Simulation summary

an isolated pair of neutral Be and Sb atoms, lowest electronic state found, head-on collision, by centre-of-mass energy
functional: scalar-relativistic LDA
remark: not checked against measurements
distance of closest approach (at 1 eV): 1.682 Å
distance of closest approach (at 3 eV): 1.576 Å
distance of closest approach (at 10 eV): 1.358 Å
distance of closest approach (at 30 eV): 1.086 Å
distance of closest approach (at 100 eV): 0.804 Å
distance of closest approach (at 300 eV): 0.584 Å

amorphous InGaZnO4 of low density (5.53 g/cm³), In atom (bonded to 4 O; to 5 O without the defect; 2.64 Å from the defect) at an O vacancy holding one H (charge +1; as H on metal; the missing O was bonded to 3 In and 1 Ga; nearest metals Ga at 1.9 Å, In at 2.2 Å, In at 2.4 Å, In at 2.6 Å and Zn at 3.3 Å)
functional: HSE06 on r2SCAN geometries
remark: such values missed their lab check, which had only other elements; a learned potential made the glass; includes a lasting rearrangement of the glass; the sign means little, as η is near 1
quadrupole coupling C_Q of ¹¹⁵In: -196 MHz

Cu(C2H4) adsorbed on Cu(111)
functional: RPBE//rev-vdW-DF2
remark: the same calculation in rev-vdW-DF2 missed its lab check
formation energy (against Cu(s), CH4(g) and H2(g)): 2.48 eV

clean (110) facet of W, reaction [C5H7O2]* + Hf(MeCp)2Me(OMe) → Me* + [C5H7O2]Hf(MeCp)2(OMe)* (Hf(MeCp)2Me(OMe) = methoxo(methyl)bis(methylcyclopentadienyl)hafnium) at a full inhibitor layer of acetylacetone (enol) (bound by Hacac → C5H7O2* + ½ H2; 2.7 per nm²), in-plane cell area 1.48 nm²
functional: r2SCAN+rVV10
remark: not checked against measurements; an unconfirmed saddle
transition-state energy (relative to the separated reactants): 2.18 eV
activation barrier (from the adsorbed state): 3.00 eV

the reaction SiF3I* → SiF2I* + F* on Si-terminated TaSi2(10-12)
functional: harmonic transition-state theory on RPBE//rev-vdW-DF2
remark: a lower path, on which other bonds change too, may exist
log10 of the backward rate constant in s⁻¹ (300 °C, per site at unit coverages): 0.2
log10 of the reaction probability per collision from the gas (300 °C): -15.3

reaction Co(iPr-amd)2* + O* → Co(iPr-amd)* + CH3CH(CH3)NC(CH3)(O)NCH(CH3)CH3* on Co(0001), iPr-amd: N,N'-diisopropylacetamidinate
functional: optB88-vdW//rev-vdW-DF2
remark: this method puts whole depositions too far uphill
reaction energy (each species adsorbed separately): 1.13 eV

HF-mediated B–F bond scission of [B(OH)F2-F]⁻ by water in aqueous medium, 3 additional explicit water molecules, 1 M etchant, dissociative pathway
functional: ωB97M-V/SMD//B3LYP-D4
remark: this method missed its lab check; rough, as its top isn't a saddle
Gibbs energy barrier at 25 °C (largest rise from the reactants or any minimum reached first): 84.1 kJ/mol
log10 of the Eyring rate per bond in s⁻¹ (25 °C, 1 mol/L of etchant): -1.9
log10 of the second-order Eyring rate constant per bond in L mol⁻¹ s⁻¹ (25 °C, dilute limit): -1.9

triply charged cation [Fe(NH3)5(H2O)]³⁺ in water, octahedral structure, 2S + 1 = 2
functional: ωB97M-V/SMD//B3LYP-D4 with no outer waters
lowest Wiberg bond order from Fe to ammonia: 0.39
highest Wiberg bond order from Fe to ammonia: 0.46
Wiberg bond order from Fe to water: 0.29

aqueous conversion of [Ru(C5H8NO4)(OH)(H2O)3]⁺ (octahedral, doublet, ligand bound by 1 amine N and 1 carboxyl O, protonated at carboxyl O) to [Ru(C5H8NO4)(OH)(H2O)2]⁺ (octahedral, doublet, ligand bound by 1 amine N and 2 carboxyl O, protonated at carboxyl O), balanced by liquid water; ligand, in any protonation state: L-glutamate
functional: PBE0-D3(BJ)/SMD//B3LYP-D4 with no outer waters
remark: not checked against measurements
standard Gibbs energy change at 25 °C: 5.3 kJ/mol

gaseous MgF(OH), name: fluoro(hydroxo)magnesium
functional: ωB97X-D3(BJ)
Mg-F distance: 1.758 Å
Mg-O distance: 1.755 Å
F-Mg-O angle: 180 degrees

reaction of adsorbed Al(C2H5)3F with adsorbed TiF3 to give adsorbed Al(C2H5)2F and adsorbed Ti(C2H5)F3 on Al-terminated γ-TiAl(110)
functional: harmonic transition-state theory on optB88-vdW//rev-vdW-DF2
remark: the same calculation in rev-vdW-DF2 missed its lab check on barriers
log10 of the backward rate constant in s⁻¹ (300 °C, per site at unit coverages): 1.5

threefold-coordinated Si atom with one dangling bond and three O neighbours, near the interface between SiO2 and Si(111), 4.8 Å into the amorphous SiO2 from interface 2, total charge 0, reaction: Si• + H2 → Si-H + H
functional: RPBE
remark: one path at one site in one model; the same calculation in HSE06 missed its lab check
energy of the initial state relative to the neutral dangling bond alone and H2 in the gas: 0.38 eV
energy of the transition state relative to the neutral dangling bond alone and H2 in the gas: 0.81 eV
energy of the final state relative to the neutral dangling bond alone and H2 in the gas: 0.65 eV
reaction energy from separated reactants to separated products: 0.50 eV

surface-bound TaHCl4 on aluminum-terminated Al3Ta(110)
functional: optB88-vdW//rev-vdW-DF2
remark: the same calculation in rev-vdW-DF2 missed its lab check
formation energy (against Ta(s), HCl(g) and H2(g)): -5.75 eV

N occupying the oxygen site in amorphous 10:1:1 In-Ga-Zn oxide
functional: HISS
remark: a learned potential made the glass; not checked against measurements, and a related check on crystals missed; a single hole may be bound too weakly
standard deviation over sites of the transition level (+1/0): 0.33 eV
standard deviation over sites of the transition level (0/-1): 0.51 eV
standard deviation over sites of the transition level above valence band (+1/0): 0.31 eV
standard deviation over sites of the transition level above valence band (0/-1): 0.52 eV

TiSi2 (Fddd), interstitial H, under 1 bar of H2, if no compound forms
functional: r²SCAN
remark: not checked against measurements
log10 of the solubility in H atoms per host atom (100 °C): -10.9
log10 of the solubility in H atoms per host atom (400 °C): -7.5
log10 of the solubility in H atoms per host atom (800 °C): -5.9

an isolated pair of neutral Cu and Re atoms, lowest electronic state found, head-on collision, by centre-of-mass energy
functional: scalar-relativistic MP2
remark: not checked against measurements; lacks spin-orbit coupling, which matters here; less sure, as one determinant describes the pair poorly
distance of closest approach (at 10 eV): 1.581 Å
distance of closest approach (at 100 eV): 1.086 Å

gas-phase DEA pathway from LaCl2(SH) to the fragment anion SH⁻ and its neutral counterpart LaCl2
functional: PBE0-D3(BJ)//ωB97X-D3(BJ)
remark: not checked against measurements
thermochemical threshold energy at 0 K: 1.74 eV

polar orthorhombic (Pca21) ZrO2, (111) film at -3% biaxial strain, uniform polarization reversal through the tetragonal structure
functional: r2SCAN+rVV10
remark: this method missed its lab check; the path passes a structure below both polar states; the tetragonal structure is distorted; real films switch at far lower fields
intrinsic coercive field from the path's steepest slope (forward): 10.1 MV/cm
intrinsic coercive field from the path's steepest slope (backward): 10.1 MV/cm

In-Zn-O in the amorphous phase (In:Zn at. ratio 5:1), O atom (of a hydroxyl; neighbours Zn at 2.03 Å (which has 5 O), In at 2.15 Å (5 O), In at 2.30 Å (6 O); H at 0.966 Å; 0.97 Å from the defect) at an O vacancy holding two H (charge +2; as one H on metal and a hydroxyl; the missing O was bonded to 4 In and 1 Zn; nearest metals Zn at 2.0 Å, In at 2.3 Å, In at 2.6 Å, In at 2.7 Å and In at 2.8 Å)
functional: HSE06 on r2SCAN geometries
remark: such values missed their lab check; a learned potential made the glass
quadrupole coupling C_Q of ¹⁷O: -6.14 MHz
field-gradient asymmetry η: 0.42

pre-reaction complex for the gas-phase abstraction reaction Al(CH3)3 + Cl → Al(CH2)(CH3)2 + HCl, multiplicity = 2
functional: ωB97X-D3(BJ)
C-H distance (bond that the reaction breaks): 1.09 Å
C-H Mayer bond order (bond that the reaction breaks): 0.95
Cl-H distance (bond that the reaction forms): 3.31 Å
Cl-H Mayer bond order (bond that the reaction forms): 0.00

rutile stannic oxide (P42/mnm), antimony on the tin site (SbSn)
functional: DD-RSH-CAM
remark: a further charge may be stable; this method missed its lab check
highest stable charge: 1 e
lowest stable charge: 0.00 e

two-step thermal ALD recipe for Ru on Ru(0001) (Ru(η4-C4H6)(PhEt) → NH3), doses: 10 Pa for 2 s then 100 Pa for 10 s, with 5 s purges, PhEt: ethylbenzene
functional: a mean-field microkinetic model on optB88-vdW//rev-vdW-DF2 (worse than guessing on published processes)
remark: this model missed its lab check; the precursor already loosens a ligand as it lands; the model has no sink for the precursor's carbon, so any that stays limits growth; self-limited growth, with solid C favoured
net Ru growth per cycle (400 °C): 0.80 atoms/nm²

methyl-terminated OSG (SiCOH) with Me/Si ≈ 0.67 (Si27C18O45H54 cell), reaction Si-O + NH3 → Si-NH2 + H-O of one molecule with one Si-O bond, lowest obtained in a survey of bonds of the same type
functional: rev-vdW-DF2 on r2SCAN+rVV10 geometries
remark: barely checked against measurements; the glass is a bond-switching model; probably about 0.2 eV too low, to judge by coupled cluster on molecules
transition-state energy (relative to the free gas and the empty glass): 0.90 eV

uncovered (111) face of iridium, surface Ir atom (bonded to 9 Ir, and to 2 N of the adsorbate; 0.3 Å above the adsorbate-free surface's top heavy atom) beside the adsorbed product of the step N2H4 → NH2* + NH2* (N2H4 dissociates at its N-N bond), at a coverage of 0.98/nm²
functional: r2SCAN on r2SCAN+rVV10 geometries
remark: the product may have lower forms
Bader charge of Ir (ground state): 0.32 e
Bader charge of Ir (with the core hole, counting its charge): 0.16 e

(401) twin interface in beta-Ga2O3
functional: r²SCAN
remark: from thin grains and few k-points, so it can be tenths of an eV off; the two grains' band edges are offset, which narrows the gap
highest occupied level relative to the bulk valence band maximum: 0.21 eV
lowest empty level relative to the bulk conduction band minimum: -0.25 eV

SiHCl on the (110) surface of molybdenum
functional: rev-vdW-DF2
shortest bond from adsorbate Si to surface Mo: 2.46 Å
shortest bond from adsorbate H to surface Mo: 1.83 Å
Si-H bond length within the adsorbate: 1.71 Å
Si-Cl bond length within the adsorbate: 2.07 Å

a 5-atom Ta cluster on bare monoclinic HfO2(-111), lowest form found, unreacted with the surface
functional: rev-vdW-DF2
remark: the same calculation in r2SCAN+rVV10 missed its lab check; rests on an intact structure that is metastable against reacting with the surface
binding energy per atom against isolated adatoms (positive if bound): 2.55 eV
energy to detach one atom as an isolated adatom: 3.66 eV
energy to split into adsorbed clusters of 3 and 2 atoms: 3.87 eV

dissociative (e,2e) reaction of gas-phase ZrF3 leading to neutral ZrF2 and the F⁺ ion
functional: PBE0-D3(BJ)//ωB97X-D3(BJ)
remark: not checked against measurements; a ground state's spin is unsure
thermochemical threshold energy at 0 K: 24.20 eV

alpha-molybdenum disilicide, platinum on the molybdenum site (PtMo)
functional: r²SCAN
remark: not checked against measurements
lowest principal value of the elastic dipole (positive if it expands the crystal): -1.7 eV
middle principal value of the elastic dipole (positive if it expands the crystal): 5.1 eV
highest principal value of the elastic dipole (positive if it expands the crystal): 5.1 eV

gas-phase dissociative electron attachment e⁻ + MnCpF → MnF + Cp⁻
functional: r2SCAN-D4//ωB97X-D3(BJ)
remark: not checked against measurements
thermochemical threshold energy at 0 K: 1.40 eV

the reaction CH3CCHCCH2* → CH3CCHCCH* + H* on Si-terminated NiSi2(111)
functional: harmonic transition-state theory on RPBE//rev-vdW-DF2
log10 of the forward rate constant in s⁻¹ (200 °C): 0.1
log10 of the forward rate constant in s⁻¹ (300 °C): 2.4
log10 of the forward rate constant in s⁻¹ (400 °C): 4.1
log10 of the backward rate constant in s⁻¹ (300 °C, per site at unit coverages): 7.1

5-layer stack of WSe2 in AbA BcB CaC AbA BaB stacking, stacking order: bottom → top, anions: uppercase
functional: r2SCAN+rVV10
remark: not checked against measurements
mean electrostatic potential at layer 2's atoms minus layer 1's (from the bottom): -40.1 mV
electron transfer upward from layer 1 to layer 2: 1.34 ×10¹² cm⁻²
mean electrostatic potential at layer 3's atoms minus layer 2's (from the bottom): -48.6 mV
electron transfer upward from layer 2 to layer 3: 1.44 ×10¹² cm⁻²
mean electrostatic potential at layer 4's atoms minus layer 3's (from the bottom): -48.5 mV
electron transfer upward from layer 3 to layer 4: 1.44 ×10¹² cm⁻²